Relaxed structures from a DFT study of Al on Si's site next to Se on Si's site in Si (Fd-3m)

They can include metastable forms and reference structures, such as a clean host or a free molecule. Learned potentials proposed many of the starting structures, and made any amorphous part.

A periodic cell (AlSeSi214, net moment 1 μB), relaxed in HSE06:
216
Lattice="16.3327 0 0 0 0 16.3327 0 -16.3327 0" pbc="T T T"
Si 0.679 -15.653 0.681
Si 6.126 -15.65 0.685
Si 11.566 -15.649 0.683
Si 3.402 -12.931 0.682
Si 8.847 -12.928 0.681
Si 14.291 -12.916 0.694
Si 0.683 -10.206 0.685
Si 6.125 -10.207 0.68
Si 11.569 -10.204 0.679
Si 3.405 -7.486 0.681
Si 8.85 -7.483 0.678
Si 14.294 -7.489 0.684
Si 0.683 -4.767 0.683
Si 6.129 -4.764 0.679
Si 11.575 -4.758 0.672
Si 3.416 -2.042 0.694
Si 8.844 -2.039 0.684
Si 14.291 -2.042 0.679
Si 4.763 -14.291 2.043
Si 10.205 -14.29 2.043
Si 15.653 -14.29 2.042
Si 2.042 -11.57 2.043
Si 7.485 -11.568 2.042
Si 12.928 -11.561 2.046
Si 4.764 -8.847 2.042
Si 10.207 -8.845 2.04
Si 15.653 -8.848 2.043
Si 2.043 -6.128 2.043
Si 7.487 -6.125 2.04
Si 12.93 -6.124 2.036
Si 4.771 -3.405 2.046
Si 10.209 -3.403 2.036
Si 15.652 -3.404 2.039
Si 2.043 -0.68 2.042
Si 7.484 -0.68 2.043
Si 12.929 -0.681 2.039
Si 3.402 -15.652 3.403
Si 8.843 -15.65 3.401
Si 14.289 -15.652 3.399
Si 0.68 -12.931 3.403
Si 6.124 -12.93 3.403
Si 11.567 -12.928 3.402
Si 3.403 -10.208 3.403
Si 8.847 -10.207 3.402
Si 14.291 -10.206 3.401
Si 0.683 -7.49 3.401
Si 6.125 -7.486 3.402
Si 11.569 -7.485 3.398
Si 3.405 -4.766 3.402
Si 8.848 -4.764 3.398
Si 14.291 -4.766 3.398
Si 0.681 -2.043 3.399
Si 6.126 -2.042 3.401
Si 11.567 -2.041 3.398
Si 2.042 -14.29 4.764
Si 7.484 -14.291 4.765
Si 12.929 -14.291 4.76
Si 4.763 -11.569 4.764
Si 10.206 -11.57 4.764
Si 15.653 -11.564 4.759
Si 12.928 -8.852 4.756
Si 2.042 -8.849 4.765
Si 7.485 -8.847 4.763
Si 4.763 -6.127 4.764
Si 10.206 -6.126 4.759
Si 15.651 -6.131 4.757
Si 2.041 -3.404 4.76
Si 7.481 -3.405 4.756
Si 12.925 -3.408 4.756
Si 4.768 -0.679 4.759
Si 10.202 -0.682 4.757
Si 15.65 -0.683 4.757
Si 0.678 -15.655 6.119
Si 6.124 -15.652 6.125
Si 11.563 -15.649 6.117
Si 3.401 -12.931 6.126
Si 8.846 -12.931 6.126
Si 14.283 -12.92 6.115
Si 0.68 -10.208 6.125
Si 6.124 -10.208 6.124
Si 11.567 -10.207 6.123
Si 3.402 -7.487 6.126
Si 8.847 -7.486 6.122
Si 14.291 -7.499 6.111
Si 0.684 -4.769 6.117
Si 6.126 -4.766 6.123
Si 11.566 -4.767 6.121
Si 3.413 -2.05 6.115
Si 8.834 -2.042 6.111
Si 14.287 -2.045 6.113
Si 4.763 -14.29 7.485
Si 10.207 -14.293 7.487
Si 15.661 -14.27 7.464
Si 2.042 -11.569 7.485
Si 7.484 -11.57 7.486
Si 12.929 -11.565 7.486
Si 4.763 -8.849 7.486
Si 10.205 -8.848 7.484
Si 15.653 -8.847 7.484
Si 2.04 -6.125 7.487
Si 7.485 -6.128 7.484
Si 12.928 -6.147 7.464
Si 4.768 -3.404 7.486
Si 10.185 -3.405 7.464
Si 15.624 -3.431 7.469
Si 2.063 -0.672 7.464
Si 7.486 -0.68 7.484
Si 12.901 -0.709 7.469
Si 14.177 -15.551 8.744
Si 0.782 -2.155 8.745
Si 3.408 -15.655 8.85
Si 8.846 -15.653 8.848
Si 0.678 -12.925 8.85
Si 6.124 -12.931 8.847
Si 11.564 -12.923 8.844
Si 3.402 -10.208 8.847
Si 8.843 -10.206 8.845
Si 14.289 -10.204 8.846
Si 0.679 -7.486 8.848
Si 6.126 -7.49 8.845
Si 11.566 -7.488 8.844
Si 3.41 -4.769 8.844
Si 8.844 -4.767 8.844
Si 14.272 -4.796 8.83
Si 11.537 -2.061 8.83
Si 6.129 -2.043 8.846
Si 12.903 -3.43 10.142
Se 15.731 -0.602 10.131
Si 2.064 -14.269 10.2
Si 7.486 -14.29 10.207
Si 12.902 -14.275 10.236
Si 4.769 -11.564 10.207
Si 10.202 -11.562 10.209
Si 15.65 -11.562 10.21
Si 2.043 -8.847 10.207
Si 7.484 -8.848 10.207
Si 12.929 -8.844 10.208
Si 4.77 -6.131 10.209
Si 10.203 -6.13 10.209
Si 15.652 -6.125 10.208
Si 2.058 -3.431 10.236
Si 7.488 -3.404 10.208
Si 4.77 -0.683 10.21
Si 10.208 -0.681 10.208
Si 11.57 -4.763 11.55
Si 6.129 -15.652 11.571
Si 11.537 -15.635 11.588
Si 3.413 -12.92 11.577
Si 8.834 -12.916 11.569
Si 14.287 -12.919 11.573
Si 0.681 -10.204 11.571
Si 6.127 -10.206 11.569
Si 11.567 -10.204 11.569
Si 3.416 -7.499 11.569
Si 8.844 -7.489 11.566
Si 14.291 -7.484 11.57
Si 0.698 -4.796 11.588
Si 6.129 -4.766 11.569
Al 14.258 -2.075 11.602
Si 3.414 -2.045 11.573
Si 8.849 -2.042 11.57
Si 0.784 -15.549 11.685
Si 4.768 -14.291 12.931
Si 10.185 -14.269 12.932
Si 2.041 -11.565 12.931
Si 7.481 -11.561 12.932
Si 12.925 -11.562 12.935
Si 4.771 -8.851 12.932
Si 10.209 -8.842 12.93
Si 15.652 -8.844 12.931
Si 2.063 -6.147 12.932
Si 7.491 -6.123 12.93
Si 12.936 -6.111 12.924
Si 4.771 -3.408 12.935
Si 10.222 -3.397 12.924
Si 7.488 -0.681 12.931
Si 15.624 -14.274 12.959
Si 15.718 -3.429 12.957
Si 2.059 -0.709 12.959
Si 12.903 -0.615 12.957
Si 3.41 -15.649 14.297
Si 8.845 -15.649 14.294
Si 14.272 -15.635 14.323
Si 0.684 -12.922 14.297
Si 6.126 -12.928 14.293
Si 11.566 -12.927 14.294
Si 3.405 -10.207 14.293
Si 8.848 -10.204 14.291
Si 14.291 -10.204 14.293
Si 0.683 -7.488 14.294
Si 6.129 -7.485 14.291
Si 11.575 -7.477 14.285
Si 3.406 -4.767 14.294
Si 8.856 -4.758 14.285
Si 14.31 -4.763 14.29
Si 0.698 -2.061 14.323
Si 6.129 -2.041 14.293
Si 11.57 -2.022 14.29
Si 10.211 -6.121 15.649
Si 12.936 -3.397 15.638
Si 2.04 -14.293 15.653
Si 7.485 -14.29 15.655
Si 12.928 -14.269 15.675
Si 4.763 -11.57 15.654
Si 10.207 -11.564 15.654
Si 15.651 -11.562 15.659
Si 2.043 -8.848 15.655
Si 7.487 -8.845 15.653
Si 12.93 -8.842 15.651
Si 4.768 -6.126 15.654
Si 15.651 -6.13 15.657
Si 2.063 -3.405 15.675
Si 7.491 -3.403 15.651
Si 4.771 -0.682 15.659
Si 10.203 -0.681 15.657
Si 15.652 -0.681 15.652

A periodic cell (AlSeSi214, charge +1), relaxed in HSE06:
216
Lattice="16.3327 0 0 0 0 16.3327 0 -16.3327 0" pbc="T T T"
Si 11.568 -15.651 0.678
Si 0.68 -15.65 0.678
Si 6.132 -15.65 0.685
Si 3.404 -12.928 0.681
Si 8.848 -12.929 0.679
Si 14.289 -12.929 0.678
Si 0.681 -10.204 0.685
Si 6.126 -10.208 0.68
Si 11.568 -10.209 0.679
Si 3.404 -7.487 0.68
Si 8.847 -7.487 0.68
Si 14.289 -7.494 0.685
Si 0.681 -4.767 0.68
Si 6.125 -4.765 0.68
Si 11.567 -4.765 0.681
Si 3.406 -2.042 0.68
Si 8.842 -2.042 0.685
Si 14.289 -2.041 0.678
Si 4.767 -14.288 2.04
Si 10.208 -14.29 2.038
Si 15.652 -14.289 2.038
Si 2.044 -11.569 2.043
Si 7.487 -11.569 2.04
Si 12.929 -11.569 2.038
Si 4.765 -8.848 2.04
Si 10.207 -8.848 2.04
Si 15.651 -8.846 2.043
Si 2.042 -6.126 2.039
Si 7.487 -6.126 2.04
Si 12.926 -6.128 2.04
Si 4.765 -3.403 2.039
Si 10.208 -3.405 2.043
Si 15.649 -3.405 2.034
Si 2.044 -0.678 2.034
Si 7.485 -0.679 2.043
Si 12.928 -0.68 2.038
Si 3.403 -15.651 3.396
Si 8.842 -15.65 3.395
Si 14.283 -15.644 3.395
Si 0.677 -12.93 3.402
Si 6.125 -12.928 3.402
Si 11.566 -12.928 3.399
Si 3.404 -10.208 3.402
Si 8.847 -10.208 3.401
Si 14.289 -10.203 3.395
Si 0.684 -7.489 3.399
Si 6.127 -7.488 3.4
Si 11.567 -7.487 3.402
Si 3.409 -4.77 3.395
Si 8.847 -4.765 3.402
Si 14.29 -4.764 3.396
Si 0.68 -2.041 3.388
Si 6.128 -2.046 3.399
Si 11.569 -2.038 3.402
Si 2.041 -3.402 4.742
Si 15.651 -0.68 4.743
Si 2.051 -14.29 4.762
Si 7.488 -14.288 4.76
Si 12.925 -14.286 4.761
Si 4.765 -11.568 4.762
Si 10.207 -11.568 4.762
Si 15.651 -11.556 4.751
Si 2.042 -8.849 4.762
Si 7.487 -8.848 4.763
Si 12.926 -8.849 4.76
Si 4.766 -6.127 4.761
Si 10.207 -6.126 4.762
Si 15.641 -6.136 4.752
Si 7.488 -3.403 4.762
Si 12.929 -3.412 4.762
Si 4.775 -0.669 4.752
Si 10.195 -0.679 4.751
Si 6.131 -15.651 6.124
Si 0.643 -15.632 6.114
Si 11.545 -15.648 6.103
Si 3.401 -12.925 6.126
Si 8.846 -12.928 6.124
Si 14.287 -12.907 6.103
Si 0.681 -10.209 6.122
Si 6.125 -10.208 6.123
Si 11.567 -10.207 6.124
Si 3.409 -7.493 6.118
Si 8.847 -7.487 6.123
Si 14.29 -7.492 6.124
Si 0.707 -4.791 6.097
Si 6.132 -4.771 6.118
Si 11.564 -4.762 6.126
Si 3.43 -2.068 6.097
Si 8.847 -2.042 6.122
Si 14.271 -2.004 6.114
Si 15.582 -3.489 7.4
Si 2.128 -0.611 7.4
Si 4.765 -14.29 7.477
Si 10.206 -14.287 7.485
Si 15.632 -14.254 7.472
Si 2.04 -11.567 7.487
Si 7.484 -11.569 7.484
Si 12.926 -11.567 7.484
Si 15.649 -8.854 7.484
Si 4.765 -8.849 7.486
Si 10.208 -8.845 7.484
Si 2.041 -6.147 7.486
Si 7.488 -6.126 7.486
Si 12.929 -6.126 7.477
Si 4.786 -3.402 7.486
Si 10.206 -3.401 7.487
Si 7.493 -0.678 7.484
Si 12.893 -0.661 7.472
Si 8.85 -15.65 8.847
Si 14.25 -15.611 8.777
Si 0.679 -12.925 8.848
Si 11.558 -12.92 8.849
Si 3.406 -10.209 8.846
Si 8.842 -10.204 8.846
Si 14.289 -10.211 8.847
Si 0.68 -7.501 8.848
Si 6.128 -7.489 8.843
Si 3.43 -4.791 8.82
Si 8.847 -4.767 8.846
Se 0.73 -2.091 8.797
Si 6.14 -2.041 8.848
Si 11.564 -2.04 8.848
Si 3.413 -15.632 8.884
Si 6.125 -12.93 8.85
Si 11.569 -7.486 8.85
Si 14.271 -4.774 8.884
Si 2.055 -14.254 10.227
Si 7.489 -14.289 10.208
Si 12.921 -14.283 10.195
Si 4.776 -11.556 10.209
Si 10.201 -11.562 10.207
Si 15.65 -11.569 10.21
Si 2.044 -8.854 10.211
Si 12.928 -8.85 10.208
Si 7.485 -8.846 10.209
Si 4.775 -6.136 10.219
Si 10.195 -6.138 10.209
Si 15.651 -6.145 10.209
Si 7.493 -3.405 10.211
Si 12.893 -3.416 10.227
Si 4.784 -0.68 10.209
Si 10.208 -0.678 10.21
Si 2.128 -3.489 10.278
Al 15.574 -0.603 10.286
Si 11.578 -15.655 11.566
Si 0.75 -15.611 11.61
Si 6.132 -15.644 11.577
Si 3.425 -12.907 11.573
Si 8.85 -12.929 11.571
Si 14.294 -12.939 11.566
Si 0.68 -10.211 11.571
Si 6.132 -10.203 11.571
Si 11.568 -10.211 11.571
Si 3.403 -7.492 11.57
Si 8.842 -7.494 11.571
Si 14.283 -7.493 11.577
Si 0.643 -4.774 11.589
Si 6.131 -4.764 11.57
Si 11.545 -4.786 11.573
Si 14.25 -2.111 11.61
Si 3.413 -2.004 11.589
Si 8.85 -2.041 11.571
Si 4.767 -14.286 12.935
Si 10.213 -14.295 12.927
Si 15.665 -14.283 12.939
Si 2.043 -11.567 12.934
Si 7.489 -11.569 12.931
Si 12.933 -11.574 12.927
Si 10.208 -8.85 12.931
Si 15.652 -8.85 12.932
Si 4.767 -8.849 12.933
Si 2.05 -6.126 12.931
Si 7.488 -6.128 12.933
Si 12.925 -6.128 12.935
Si 4.765 -3.412 12.931
Si 10.205 -3.404 12.934
Si 7.489 -0.68 12.932
Si 12.921 -0.693 12.939
Si 15.632 -3.416 12.967
Si 2.055 -0.661 12.967
Si 8.85 -15.651 14.292
Si 14.294 -15.655 14.282
Si 3.425 -15.648 14.315
Si 0.679 -12.92 14.302
Si 6.129 -12.928 14.294
Si 11.571 -12.932 14.289
Si 3.404 -10.207 14.293
Si 8.848 -10.209 14.292
Si 14.289 -10.211 14.292
Si 0.677 -7.486 14.291
Si 6.125 -7.487 14.293
Si 11.566 -7.49 14.294
Si 3.401 -4.762 14.296
Si 8.846 -4.765 14.293
Si 14.287 -4.786 14.315
Si 0.679 -2.04 14.296
Si 6.125 -2.038 14.291
Si 11.558 -2.04 14.302
Si 12.933 -14.295 15.647
Si 2.043 -14.287 15.654
Si 7.489 -14.29 15.652
Si 4.765 -11.568 15.653
Si 10.21 -11.571 15.65
Si 15.653 -11.562 15.659
Si 12.929 -8.85 15.652
Si 2.044 -8.845 15.652
Si 7.487 -8.848 15.652
Si 4.765 -6.126 15.653
Si 10.207 -6.126 15.653
Si 15.651 -6.138 15.665
Si 2.04 -3.401 15.654
Si 7.484 -3.405 15.652
Si 12.926 -3.404 15.654
Si 4.776 -0.679 15.665
Si 10.201 -0.681 15.659
Si 15.65 -0.678 15.652

A periodic cell (AlSeSi214, charge +1), relaxed in HSE06:
216
Lattice="16.3327 0 0 0 0 16.3327 0 -16.3327 0" pbc="T T T"
Si 0.68 -15.653 0.682
Si 11.565 -15.65 0.682
Si 6.124 -15.649 0.679
Si 3.405 -12.928 0.68
Si 8.847 -12.928 0.68
Si 14.291 -12.916 0.692
Si 0.683 -10.209 0.679
Si 6.127 -10.206 0.68
Si 11.568 -10.204 0.679
Si 3.405 -7.486 0.68
Si 8.849 -7.483 0.678
Si 14.292 -7.492 0.687
Si 0.683 -4.767 0.682
Si 6.129 -4.764 0.679
Si 11.573 -4.76 0.674
Si 3.416 -2.042 0.692
Si 8.84 -2.04 0.687
Si 14.289 -2.043 0.68
Si 4.765 -14.289 2.04
Si 10.206 -14.289 2.041
Si 15.653 -14.287 2.04
Si 2.044 -11.567 2.04
Si 7.487 -11.567 2.04
Si 12.929 -11.56 2.045
Si 15.653 -8.85 2.045
Si 4.766 -8.846 2.04
Si 10.207 -8.845 2.039
Si 2.044 -6.126 2.041
Si 7.488 -6.125 2.039
Si 12.929 -6.125 2.038
Si 4.772 -3.404 2.045
Si 10.208 -3.403 2.038
Si 15.652 -3.404 2.038
Si 2.045 -0.679 2.04
Si 7.482 -0.679 2.045
Si 12.928 -0.68 2.038
Si 3.405 -15.651 3.399
Si 8.848 -15.649 3.403
Si 14.289 -15.649 3.395
Si 0.682 -12.928 3.399
Si 6.127 -12.928 3.401
Si 11.566 -12.926 3.4
Si 3.405 -10.206 3.401
Si 8.847 -10.206 3.4
Si 14.291 -10.208 3.403
Si 0.683 -7.485 3.403
Si 6.127 -7.485 3.4
Si 11.568 -7.485 3.399
Si 3.407 -4.766 3.4
Si 8.848 -4.764 3.398
Si 14.292 -4.765 3.398
Si 0.683 -2.044 3.395
Si 6.124 -2.042 3.403
Si 11.568 -2.041 3.398
Si 15.652 -0.681 4.748
Si 2.049 -14.283 4.756
Si 7.487 -14.289 4.762
Si 12.93 -14.29 4.756
Si 4.767 -11.566 4.76
Si 10.207 -11.567 4.762
Si 15.657 -11.565 4.759
Si 12.929 -8.851 4.755
Si 2.044 -8.846 4.762
Si 7.487 -8.846 4.761
Si 4.765 -6.126 4.762
Si 10.206 -6.126 4.759
Si 15.649 -6.124 4.763
Si 2.043 -3.403 4.756
Si 7.482 -3.404 4.755
Si 12.923 -3.41 4.756
Si 4.768 -0.676 4.759
Si 10.209 -0.683 4.762
Si 0.681 -15.652 6.102
Si 6.128 -15.651 6.122
Si 11.569 -15.642 6.122
Si 3.406 -12.927 6.121
Si 8.847 -12.928 6.122
Si 14.281 -12.918 6.112
Si 0.682 -10.205 6.122
Si 6.127 -10.206 6.123
Si 11.566 -10.205 6.121
Si 3.405 -7.486 6.122
Si 8.847 -7.486 6.122
Si 14.291 -7.498 6.111
Si 0.69 -4.764 6.122
Si 6.128 -4.766 6.121
Si 11.565 -4.768 6.121
Si 3.415 -2.052 6.112
Si 8.835 -2.042 6.111
Si 14.291 -2.041 6.103
Si 4.772 -14.283 7.478
Si 10.204 -14.292 7.486
Si 15.68 -14.263 7.457
Si 2.049 -11.561 7.478
Si 7.487 -11.567 7.484
Si 12.93 -11.562 7.484
Si 4.765 -8.846 7.484
Si 10.206 -8.847 7.484
Si 15.653 -8.845 7.482
Si 2.041 -6.129 7.486
Si 7.486 -6.126 7.484
Si 12.927 -6.148 7.463
Si 4.771 -3.403 7.484
Si 10.185 -3.406 7.463
Si 15.616 -3.422 7.475
Si 2.07 -0.653 7.457
Si 7.487 -0.679 7.482
Si 12.911 -0.717 7.475
Si 3.425 -15.652 8.846
Si 8.846 -15.653 8.848
Si 14.222 -15.565 8.76
Si 0.681 -12.907 8.846
Si 6.128 -12.928 8.846
Si 11.569 -12.928 8.837
Si 3.405 -10.205 8.846
Si 8.848 -10.209 8.844
Si 14.289 -10.2 8.844
Si 0.68 -7.487 8.848
Si 6.124 -7.485 8.844
Si 11.565 -7.487 8.845
Si 3.405 -4.764 8.837
Si 8.845 -4.767 8.845
Si 14.272 -4.8 8.832
Si 0.768 -2.111 8.76
Si 11.532 -2.06 8.832
Si 6.133 -2.044 8.844
Si 12.889 -3.443 10.137
Si 2.07 -14.263 10.18
Si 7.487 -14.287 10.206
Si 12.911 -14.28 10.244
Si 4.768 -11.565 10.203
Si 10.209 -11.568 10.211
Si 15.652 -11.553 10.208
Si 7.482 -8.85 10.207
Si 2.045 -8.845 10.206
Si 12.928 -8.843 10.208
Si 4.765 -6.124 10.211
Si 10.198 -6.134 10.209
Si 15.652 -6.129 10.208
Si 2.053 -3.422 10.244
Si 7.489 -3.404 10.208
Si 4.779 -0.681 10.208
Si 10.204 -0.681 10.208
Se 15.703 -0.63 10.157
Si 0.768 -15.565 11.638
Si 6.133 -15.649 11.571
Si 11.532 -15.638 11.588
Si 3.415 -12.918 11.579
Si 8.835 -12.916 11.569
Si 14.291 -12.909 11.569
Si 0.683 -10.2 11.571
Si 6.124 -10.208 11.569
Si 11.568 -10.204 11.568
Si 3.416 -7.498 11.569
Si 8.84 -7.492 11.568
Si 14.289 -7.485 11.571
Si 0.695 -4.8 11.588
Si 6.129 -4.765 11.568
Si 11.561 -4.771 11.555
Al 14.214 -2.118 11.646
Si 3.424 -2.041 11.569
Si 8.848 -2.043 11.571
Si 4.771 -14.29 12.93
Si 10.185 -14.268 12.933
Si 15.616 -14.28 12.949
Si 2.043 -11.562 12.93
Si 7.482 -11.56 12.931
Si 12.923 -11.561 12.937
Si 4.772 -8.851 12.931
Si 10.208 -8.843 12.931
Si 15.652 -8.843 12.932
Si 2.065 -6.148 12.933
Si 7.489 -6.125 12.931
Si 12.934 -6.115 12.926
Si 4.772 -3.41 12.937
Si 10.217 -3.399 12.926
Si 2.053 -0.717 12.949
Si 7.489 -0.68 12.932
Si 15.723 -3.443 12.971
Si 12.889 -0.61 12.971
Si 8.845 -15.65 14.295
Si 3.405 -15.642 14.291
Si 14.272 -15.638 14.327
Si 0.69 -12.928 14.291
Si 6.128 -12.926 14.294
Si 11.565 -12.926 14.295
Si 3.407 -10.205 14.294
Si 8.848 -10.204 14.292
Si 14.292 -10.204 14.292
Si 0.683 -7.487 14.295
Si 6.129 -7.485 14.292
Si 11.573 -7.48 14.287
Si 3.406 -4.768 14.295
Si 8.853 -4.76 14.287
Si 14.305 -4.771 14.299
Si 0.695 -2.06 14.327
Si 6.129 -2.041 14.292
Si 11.561 -2.028 14.299
Si 10.21 -6.122 15.649
Si 12.934 -3.399 15.642
Si 2.041 -14.292 15.656
Si 7.486 -14.289 15.653
Si 12.927 -14.268 15.675
Si 4.765 -11.567 15.653
Si 10.206 -11.564 15.654
Si 15.649 -11.568 15.651
Si 2.044 -8.847 15.653
Si 7.488 -8.845 15.652
Si 12.929 -8.843 15.652
Si 4.768 -6.126 15.654
Si 15.651 -6.134 15.662
Si 2.065 -3.406 15.675
Si 7.489 -3.403 15.652
Si 4.765 -0.683 15.651
Si 10.198 -0.682 15.662
Si 15.652 -0.681 15.656
